DFT results

Task: estimate the DFT (r2SCAN) result for a Nb15CdB16(241) slab [Cmm2].
Answer: surface energy 2.89 J/m²

Task: estimate the r²SCAN+rVV10 result for an Ac3AlS6(021) slab [Cmc21].
Answer: surface energy 0.74 J/m²

Q: What does DFT (r2SCAN) give for a HgZn7In8P8S8(010) slab [P1]?
A: The surface energy is 0.67 J/m².

Task: estimate the DFT (r2SCAN) result for a Sc2Se2S(131) slab [C2/m].
Answer: surface energy 0.50 J/m²

Task: estimate the DFT (r2SCAN) result for a LaGeBi(041) slab [Cmcm].
Answer: surface energy 0.70 J/m²

Task: estimate the DFT (r2SCAN) result for a WRu3Si2(001) slab [P4/mmm].
Answer: surface energy 2.47 J/m²

Task: estimate the DFT (r2SCAN) result for a Zr4MnCu(100) slab [I422].
Answer: surface energy 1.76 J/m²

Task: estimate the DFT (r2SCAN) result for a ScFeCo2(11-26) slab [R-3m].
Answer: surface energy 2.20 J/m²